Computed values

According to TM, a neutral scandium-on-antimony antisite defect in Sc₆Sb₂As₃Te (C2/m, monoclinic) (36-atom cell) has a DOS near EF (about ±0.4 eV) of 0.464 states/eV per atom.
According to HSE, a neutral Ag-on-Ca antisite in Sr2CaAg2 (P4/mbm) (30-atom cell) has a DOS near EF (about ±0.4 eV) of 0.553 states/eV per atom.
According to r2SCAN+rVV10, a scandium substitutional on molybdenum (next to 4 S and 2 Se) in Mo₃ReS₄Se₄ (Imm2, orthorhombic) (1 in 6) (remark: doubtful: the average over energy may be far from the value at the Fermi level itself, and can even change the other way) has a DOS near EF (about ±0.4 eV) of 0.200 states/eV per atom.
At the GGA-PBEsol level, Ag2CuAl (P2/m) shows a DOS near EF (about ±0.4 eV) of 0.289 states/eV per atom.
According to GGA-PBEsol, a neutral Ca-on-Ba antisite in BaCaZn2Ge2 (P-3m1) (24-atom cell) has a DOS near EF (about ±0.4 eV) of 0.266 states/eV per atom.
According to vdW-DF2, a palladium substitutional on platinum (site 3 of 4) in HfPt₉Zn₂ (P4/mmm, tetragonal) (1 in 18) has a DOS near EF (about ±0.4 eV) of 0.832 states/eV per atom.
According to r2SCAN+rVV10, Ca2Zn4Ga3Al (C222) has a DOS near EF (about ±0.4 eV) of 0.309 states/eV per atom.
According to OFR2, CaMgLaAg (P4mm, tetragonal) has a DOS near EF (about ±0.4 eV) of 0.877 states/eV per atom.
According to HSE, a neutral yttrium vacancy defect (16-fold site) in YAgAl₂ (C2/m, monoclinic) (36-atom cell) has a DOS near EF (about ±0.4 eV) of 0.404 states/eV per atom.
At the GGA-PBEsol level, a neutral N vacancy (site 2 of 4) in ZrTi5N6 (P4/mmm) (48-atom cell) shows a DOS near EF (about ±0.4 eV) of 0.417 states/eV per atom.
According to r2SCAN+SOC, La₃NiSn (P6₃/mmc, hexagonal) has a DOS near EF (about ±0.4 eV) of 1.011 states/eV per atom.
At the GGA-PBEsol level, Cu₃AsSe₄ (P4̄3m, cubic) shows a DOS near EF (about ±0.4 eV) of 0.463 states/eV per atom, a G_Hill of 20.78 GPa, a Young's modulus E in the Hill approximation of 56.96 GPa, a single-crystal elastic constant C11 of 92.07 GPa, a single-crystal elastic constant C12 of 63.66 GPa and a single-crystal elastic constant C44 of 26.83 GPa. In the lab, Cu3AsSe4 (I-42m) shows a shear modulus of 25.2 GPa (298 K, ultrasound) and a Young's modulus of 70 GPa (298 K).
According to DFT-LDA, Os substituting for Fe in ScMnFe4 (F-43m) (1 in 16) has a DOS near EF (about ±0.4 eV) of 1.181 states/eV per atom, a near-EF spin polarization of 16.85 %, a cell spin magnetic moment of 38.65 Bohr magnetons and a maximum local spin moment of 3.260 Bohr magnetons.
According to r²SCAN, a neutral Ag vacancy in Mg4La2PtAg (Amm2) (32-atom cell) has a DOS near EF (about ±0.4 eV) of 0.600 states/eV per atom.
At the GGA-PBEsol level, a neutral zinc vacancy defect in RhZnSb (F4̄3m, cubic) (24-atom cell) shows a DOS near EF (about ±0.4 eV) of 0.553 states/eV per atom.
According to GGA-PBEsol, a phosphorus substitutional on oxygen in Sc₃InO (R3̄m, rhombohedral) (1 in 7) has a DOS near EF (about ±0.4 eV) of 0.663 states/eV per atom.
At the GGA-PBEsol level, a vanadium substitutional on tungsten in a sheet of WOF₃ (1 in 4) shows a DOS near EF (about ±0.4 eV) of 0.419 states/eV per atom, a near-EF spin polarization of -4.08 %, a cell spin magnetic moment of 0.480 Bohr magnetons and a maximum local spin moment of 0.556 Bohr magnetons.
According to r2SCAN+D3(BJ), Sb substituting for Te in a sheet of TaWS3Te (1 in 6) has a DOS near EF (about ±0.4 eV) of 0.446 states/eV per atom.
According to DFT-LDA, a molybdenum substitutional on gold in fluorite-type AuAl₂ (12.5% Mo) has a DOS near EF (about ±0.4 eV) of 0.345 states/eV per atom.
According to HSE, Ga substituting for Zn (12-fold site) in Sc2Cu2Zn3 (C2/m) (1 in 12) has a DOS near EF (about ±0.4 eV) of 0.444 states/eV per atom.
At the GGA-PBEsol level, an indium substitutional on magnesium in CaMg₂Pd₉ (P4/mmm, tetragonal) (1 in 4) shows a DOS near EF (about ±0.4 eV) of 0.822 states/eV per atom.
At the rMS-RPBEl level, a neutral Cd vacancy in YbCu4Cd (F-43m) (24-atom cell) (remark: doubtful) shows a DOS near EF (about ±0.4 eV) of 0.418 states/eV per atom.
According to GGA-PBEsol, CaAg3Ga3 (P21/m) has a DOS near EF (about ±0.4 eV) of 0.370 states/eV per atom.
At the DFT-LDA level, SrPd₄Ag (F4̄3m, cubic) shows a DOS near EF (about ±0.4 eV) of 0.624 states/eV per atom.